Calculated properties

Task: estimate the a fit to the RPA's screening (on r2SCAN's bands) result for H3NaSe2 [P2_1].
Answer: inverse screening length μ 1.11 Å⁻¹

Q: What does a fit to the RPA's screening (on r2SCAN's bands) give for CdSe4SnTl2 [I-42m]?
A: The inverse screening length μ is 1.19 Å⁻¹.

Q: What does a fit to the RPA's screening (on r2SCAN's bands) give for NaRbS [P4/nmm]?
A: The inverse screening length μ is 1.17 Å⁻¹.

Q: What does a fit to the RPA's screening (on r2SCAN's bands) give for B1 sodium bromide?
A: The inverse screening length μ is 1.16 Å⁻¹.

Task: estimate the a fit to the RPA's screening (on r2SCAN's bands) result for 2H-lead(II) iodide.
Answer: inverse screening length μ 1.11 Å⁻¹

Task: estimate the a fit to the RPA's screening (on r2SCAN's bands) result for Cs2S2Te [Cmc2_1].
Answer: inverse screening length μ 1.16 Å⁻¹

Task: estimate the a fit to the RPA's screening (on r2SCAN's bands) result for AsBeLi [P4/nmm].
Answer: inverse screening length μ 1.22 Å⁻¹

Q: What does a fit to the RPA's screening (on r2SCAN's bands) give for F6GaLiTl2 [Fm-3m]?
A: The inverse screening length μ is 1.35 Å⁻¹.

Q: What does a fit to the RPA's screening (on r2SCAN's bands) give for MgZnGe2As4 [I-4]?
A: The inverse screening length μ is 1.17 Å⁻¹.

Task: estimate the a fit to the RPA's screening (on r2SCAN's bands) result for As2Te2Se [R-3m].
Answer: inverse screening length μ 1.21 Å⁻¹

Q: What does a fit to the RPA's screening (on r2SCAN's bands) give for Sb2O3 [Pccn]?
A: The inverse screening length μ is 1.28 Å⁻¹.

Task: estimate the a fit to the RPA's screening (on r2SCAN's bands) result for lithium iodide [P6_3mc].
Answer: inverse screening length μ 1.11 Å⁻¹

Q: What does a fit to the RPA's screening (on r2SCAN's bands) give for Ca3In2N4 [Pnnm]?
A: The inverse screening length μ is 1.34 Å⁻¹.

Task: estimate the a fit to the RPA's screening (on r2SCAN's bands) result for cubic sodium selenoantimonate.
Answer: inverse screening length μ 1.14 Å⁻¹

Task: estimate the a fit to the RPA's screening (on r2SCAN's bands) result for magnesium indium selenide [Imma].
Answer: inverse screening length μ 1.20 Å⁻¹

Q: What does a fit to the RPA's screening (on r2SCAN's bands) give for Ba3AsBr3 [Pm-3m]?
A: The inverse screening length μ is 1.10 Å⁻¹.